First-principles data

Formula  Space group  Case  Theory  Remark  Magnetic moment per atom [Bohr magnetons per atom]
NdTeCl  -  (001) film, about 8 Å thick, with Se for the outermost Te  HSE06  -  1.00
Fe4CoAl2  R-3m  (0001) surface, 17.3 Å film  PBEsol  -  1.12
NiZnMg₂O₄  No. 65  -  r2SCAN  not the ground state  0.25
Ni₂Mn  -  thin (001)-oriented layer, approximately 11 Å thick, {100} in cubic notation, with cobalt replacing the outermost manganese  PBEsol  -  1.32
ScGdSi  No. 139  (100) facet, 8.3 Å slab  PBEsol+SOC  -  2.66
Co₄Rh  No. 166  (101̄1) facet, 6.6 Å slab  r2SCAN  -  1.72
RuRb₂I₆  No. 225  (111) facet, 12.7 Å slab  r2SCAN+rVV10  -  0.22
MnAgO₂  No. 12  (100) facet, 10.7 Å slab  TM  not the ground state  1.00
Fe₂P₂O₇  No. 12  -  HSE12s  -  0.73
Nb3VTe8  R-3m  sheet, 1 layer  LDA+SOC  not the ground state  0.17
Fe₂Ba₃O₈  No. 166  -  r2SCAN  -  0.46
BeMnSe₂  No. 115  -  LDA  -  1.25
Ir₄Fe₅  No. 139  (110) facet, 11.0 Å slab  optPBE-vdW  -  1.44
VMoCr₂N₄  No. 187  (112̄0) facet, 6.9 Å slab  r2SCAN  doubtful  0.68
MoO₂  No. 225  (111) facet, 8.5 Å slab  TASK  -  0.67
MnCaAsH  No. 129  (100) facet, 3.8 Å slab  mBEEF  -  0.91